We ran DFT-r2SCAN on Zn at the coincidence interface of Ru(0001) with Ti(0001) (most stable site, one solute atom per 1.01 nm², matched at 16:13 surface cells, rotated by 13.9°, Ti strained by 2.2% and 2.2%) (remark: an idealized interface, with no sites tried inside the Ti) and found that its nearest Ru neighbor distance of the Zn solute is 2.63 Å, its nearest Ti neighbor distance of the Zn solute is 2.74 Å and its V_Voronoi of the Zn solute is 14.2 Å^3.